First-principles data

[r2SCAN meta-GGA] Sr2SnN2 in Cmce (remark: without LO-TO splitting): ω_max(Γ) = 574 cm⁻¹
[r²SCAN+SOC] CdDy2Ge2 in #127 (remark: The undoped crystal's own electrons and holes change the coefficient by 10 μV/K or more up to 10²¹ per cm³ at 300 K, up to 10²¹ at 600 K and up to 10²¹ at 900 K, and the second set's often at heavier doping and lower temperature too. Those values hang on the overlap, and on giving electrons and holes the same relaxation time. r2SCAN can close a real gap. In the DFT code and without spin-orbit coupling, HSE06 gives these bands no gap): thermoelectric power of the undoped crystal at room temperature with density-of-states scattering = 0 uV/K, thermoelectric power of the undoped crystal at 600 K with density-of-states scattering = 0 uV/K, thermoelectric power of the undoped crystal at 900 K with density-of-states scattering = 2 uV/K
[r2SCAN meta-GGA] IrB in #63: electron-phonon resistivity at 300 K = 11.0 μΩ cm
[r²SCAN+rVV10] PdNiS4 in #15, calculated at 600 K: 3rd-order/2nd-order force ratio in percent for thermal displacements with classical statistics = 24, 4ph percentage of the scattering rate of heat-carrying modes = 17, percentage of lattice thermal conductivity from wave-like tunnelling = 11